Simulation summary

the gas-phase dissociation CCl2Br⁻ → CClBr⁻ + Cl by ωB97M-V//ωB97X-D3(BJ) (remark: not checked against measurements) → energy of dissociation at 0 K 3.30 eV